Simulation summary

* ScAl (Pm-3m), Be(Al) defect: optB86b-vdW on r2SCAN geometries (remark: not checked against measurements) Be impurity formation energy, referenced to bulk Be and bulk Al 0.76 eV
* gaseous GeF2(NH2)2, name: diaminodifluorogermane: binary-encounter-Bethe (BEB) theory on G0W0 levels//ωB97X-D3(BJ) (remark: not checked against measurements) electron-impact ionization rate constant (Maxwellian EEDF, Te = 2 eV) 1.1e-16 m³/s, electron-impact ionization rate constant (Maxwellian EEDF, Te = 3 eV) 1.1e-15 m³/s, electron-impact ionization rate constant (Maxwellian EEDF, Te = 5 eV) 9e-15 m³/s, electron-impact ionization rate constant (Maxwellian EEDF, Te = 10 eV) 5.6e-14 m³/s
* amorphous In-Ga-Zn oxide (In:Ga:Zn = 10:1:1), O atom (neighbours Ga at 1.88 Å (which has 3 O), In at 2.10 Å (5 O), In at 2.14 Å (5 O); 2.59 Å from the defect) at an O vacancy with one H 2.7 Å away (charge -1; as H on metal; the missing O was bonded to 3 In; the metals nearest to the vacant site are Ga at 1.6 Å, In at 2.1 Å, In at 2.1 Å, In at 2.2 Å and In at 3.9 Å): LAK on r2SCAN geometries (remark: such values missed their lab check; a learned potential made the glass; it may ionize in a larger cell; metals trap two of the electrons, and in HSE06 such forms are almost never as stable as charge +1) ¹⁷O quadrupolar coupling constant C_Q 4.32 MHz, electric-field-gradient (EFG) asymmetry η 0.88
* the aqueous cleavage of the Si-O bond of Si(C2H5)(CH3)2-OSiH3 (a cluster model of a silylated oxide or low-k film) by F⁻, 3 further explicit waters, etchant at 1 mol/L, associative path: ωB97M-V/C-PCM//B3LYP-D4 (remark: this method missed its lab check) relative Gibbs energy of the pre-reactive complex (25 °C, separated reactants as zero) 45.4 kJ mol⁻¹, first transition-state free energy referenced to the reactants at infinite separation (silicon–fluorine bond formation, 25 °C) 88.3 kJ mol⁻¹, G(adduct intermediate) − G(separated reactants) at 25 °C 75.0 kJ mol⁻¹, ΔG(isolated reactants → transition state 2) for cleavage of the Si–O bond at 25 °C 81.4 kJ mol⁻¹, product-complex free energy at 25 °C, referenced to the free reactants 59.9 kJ mol⁻¹
* bare Co(0001), surface Co atom (bonded to 9 Co, and to 2 C of the adsorbate; 0.3 Å above the adsorbate-free surface's top heavy atom) beside intact adsorbed CoCp(CO)2, coverage 1.19 per nm²: PBEsol ΔSCF on r2SCAN+rVV10 geometries (remark: its lab check passed, but had no case like this; about the mean of a spin-split line) Co 2p3/2 core-level shift with respect to the substrate line -0.15 eV
* bilayer of GaSe-type Ga2SSe (S-Ga-Ga-Se from the bottom) on SnS2 in AbC CbbC stacking, sites lettered from the bottom, anions in capitals, strained to a common lattice: HSE06-D3(BJ) on r2SCAN+rVV10 geometries (remark: not checked against measurements; sensitive to the layer spacing, which this method didn't relax) energy relative to AbC AccA stacking 101.09 meV per unit cell
* nonpolar o-phase (Pbcn) ZrO2 (100) film with 6 layers of metal ions and vacuum on both sides, indexed on a 5.0 × 5.6 × 5.2 Å cell, with 1 × (O replaced by NH) on each face per 29 Å² cell: one-shot HSE06 on r2SCAN+rVV10 orbitals and geometries (remark: not checked against measurements; the Pbcn crystal isn't quite a minimum; the bare film is only metastable; it may have no barrier to the lower form; sensitive to the arrangement of H; only metastable) IE shift vs. bare film (from bulk Ev, avg. of both faces) -1.18 eV
* polar o-Hf0.5Zr0.5O2 with 6.25% of the cations replaced by Sn, (001) film at 0% biaxial strain, one quasi-random Hf15Zr15Sn2O64 cell, uniform polarization reversal with the polar and spacer layers swapping roles: DFT-LDA (remark: the same calculation in r2SCAN+rVV10 missed its lab check; real films switch at far lower fields) ideal coercive field from the steepest point of the switching energy profile, forward 13.7 MV/cm, theoretical intrinsic coercivity from the steepest slope of the polarization-reversal path, backward 13.4 MV/cm
* cubic SrTiO3 (Pm-3m) with Ce on 3.7% of the Ti sites (6.2×10²⁰ cm⁻³), periodic array of neutral dopants, at the undoped r2SCAN lattice, no spin-orbit coupling: TASK on r2SCAN geometries (remark: not checked against measurements; forms that distort the whole host were lower) relative conduction band velocity at EF assuming one electron per dopant (doped over undoped, with the dopant-array band-folding correction) 1.02, spectral weight retained by the unfolded CB at the energy that one electron per dopant would fill it to 74 %, Ce character of the CB (at EF for 1 e⁻ per dopant) 0.1 %, CB weight on replaced host atom (undoped, at EF for n = N_dopant) 3.6 %
* elementary step Rh(cyclo[C(CHCH3)CHCHCHCH])(CHD)* → Rh(CHD)* + cyclo[C(CHCH3)CHCHCHCH]* over Rh(111), chd: 1,3-cyclohexadiene: harmonic transition-state theory on RPBE//rev-vdW-DF2 log10 kb (s⁻¹ per site, unit coverages) at 300 °C -1.9
* baddeleyite-type HfO2, Zr(Hf)–V(O) pair, charge +1, spin 1/2, on the O site with 3 Hf at a mean 2.08 Å, about C1 symmetry, nucleus: O with 4 Hf at 2.10 to 2.29 Å, 6.01 Å from the atom with the most spin: HSE Np↑ − Np↓ in the atom's PAW sphere 0.006 electrons
* Fe-substituted wurtzite GaN (4.17% cation-site substitution), stress-free, one quasi-random Ga46Fe2N48 cell: r²SCAN (remark: not checked against measurements) ε⊥(0) relative to c at fixed strain 9.85, static relative permittivity εr along c at constant strain 10.91
* Co substituting for Si at the (211) twin boundary in C11b WSi2, substituting on the most open Si site, one solute atom per 0.85 nm²: r²SCAN (remark: not checked against measurements; may not be fully relaxed) solute binding energy relative to a substitutional site in bulk WSi2, negative if bound -1.03 eV
* antimony- and nitrogen-doped TiO2 anatase (1 Sb in place of titanium and 1 N in place of oxygen in 16 formula units), lowest arrangement found, stress-free, space group Pm, the ideal anatase cell's axes a ≤ b, single domain at 0 K and fixed strain: GGA-PBEsol (remark: the same calculation in r2SCAN+rVV10 missed its lab check) average static dielectric constant 47.2, static dielectric constant along a 56.5, static εr along b 57.5, εc(0) 27.7
* non-crystalline Ga-Zn oxide of metal composition Ga:Zn = 1:2, O atom (of a hydroxyl; neighbours Ga at 1.90 Å (which has 4 O), Zn at 2.04 Å (4 O), Zn at 2.26 Å (5 O); H at 1.011 Å; 1.01 Å from the defect) at interstitial H (charge +1; as a hydroxyl; nearest metals Zn at 2.3 Å, Zn at 2.5 Å, Ga at 2.6 Å, Zn at 2.8 Å and Zn at 2.9 Å), 1 eV broadening, energy scale calibrated to ZnO's measured peak: r2SCAN with half a core hole (remark: not checked against measurements; a learned potential made the glass) O K-edge absorption intensity at the top of peak 1 of 3 (as a cross section) 0.91 Mb, O K-edge XAS peak cross-section (peak 2 of 3) 1.30 Mb, peak absorption cross section σ_peak at the oxygen K edge (3rd peak out of 3) 0.48 Mb
* aqueous deprotonation reaction [Mg(C6H5O2)(H2O)4]⁺ → [Mg(C6H4O2)(H2O)4] + H⁺, ligand, in any protonation state: catecholate: r2SCAN-D4/SMD//B3LYP-D4 with 12 explicit outer waters (remark: the same calculation in ωB97M-V/SMD missed its lab check; the method's mean absolute error on like measurements is 2.6 log units) acid dissociation constant (pKa) at 25 °C 4.9